[DFT (r2SCAN)] Re at the Σ3 (110) twist grain boundary in bcc Mo, one solute atom per 0.84 nm² (remark: not checked against measurements): surface segregation energy from a substitutional site in bulk Mo, solute left at its as-cleaved site (negative if bound) = 0.00 eV
[DFT (r2SCAN)] Cl at the Mo(110)/TiN(111) coincidence interface with N-terminated TiN, one impurity atom per 0.98 nm², near-coincidence match of 14:13 surface cells, in-plane rotation 0.8°, misfit accommodated by straining TiN 0.2% and -2.7% (remark: not checked against measurements; an idealized interface, with no sites tried inside the TiN; the fracture surfaces are metastable): free-surface segregation energy of a solute from a substitutional site in bulk Mo to the TiN fracture surface (negative if bound) = -5.24 eV